| Compound | Symmetry | System | Functional | Work function [eV] | experiment |
|---|---|---|---|---|---|
| Zr₃SiN₂ (10-12) | No. 194 | - | DFT (r2SCAN) | 3.56 | - |
| CeCo₄B (10-12) | No. 191 | - | DFT (r2SCAN) | 3.94 | - |
| Y2Cu7 | R-3m | (0001) surface | DFT (r2SCAN) | 2.96 | - |
| ScZr₄N₄ (001) | No. 12 | - | DFT (r2SCAN) | 3.26 | - |
| Ni₂Pt₃ (013) | No. 2 | - | DFT (r2SCAN) | 5.24 | - |
| Ho3SnSe2 | Immm | (103) surface | r2SCAN+rVV10 | 3.37 | - |
| Pd₇Ag₂ (2-1-11) | No. 162 | - | r2SCAN+rVV10 | 5.14 | - |
| Tm₄AsS₃ (021) | No. 65 | - | r2SCAN+rVV10 | 2.56 | - |
| iron diboride (210) | No. 62 | spin-unpolarized | DFT (r2SCAN) | 4.60 | - |
| NaB₆ (110) | No. 221 | - | DFT (PBEsol) | 4.71 | - |
| Mg₂Rh₅SiB₂ (110) | No. 127 | - | DFT (r2SCAN) | 4.56 | - |
| MgHf₅N₅ (201) | No. 12 | - | DFT (r2SCAN) | 2.57 | - |
| PaZr₂ (001) | No. 63 | - | r2SCAN+rVV10 | 4.08 | - |
| Y₃ZrO (111) | No. 221 | - | r2SCAN+rVV10 | 3.65 | - |
| CoIr₄ (110) | No. 87 | - | DFT (r2SCAN) | 4.69 | - |
| half-Heusler MgCuSb | F-43m | (110) surface | r2SCAN+rVV10 | 3.96 | - |
| Ni2In3 | P-3m1 | (11-20) surface, no spin | DFT (r2SCAN) | 4.48 | - |
| Sc₂CSb (10-12) | No. 194 | - | DFT (r2SCAN) | 3.15 | - |
| La₅As₄Te (011) | No. 71 | - | r2SCAN+rVV10 | 3.38 | - |
| Fe4Rh3 | C2/m | (310) surface | DFT (r2SCAN) | 4.29 | - |
| PrAl2Si2 | P-3m1 | (10-12) surface | DFT (PBEsol) | 4.21 | - |
| NiAs-type scandium monotelluride (10-11) | - | - | r2SCAN+rVV10 | 2.66 | - |
| Y2Cu2Ag | P4/mbm | (210) surface | r2SCAN+rVV10 | 3.87 | - |
| α-thorium dicarbide (10-1) | No. 15 | - | r2SCAN+rVV10 | 2.32 | ThC2 (C2/c): work function = 3.5 eV (Richardson constant about 550 A/cm2K2) |